Computed values

Calculations on LuB3O6 in P63/mmc with HSE yield a mean atomic volume of 15.2 Å³ per atom.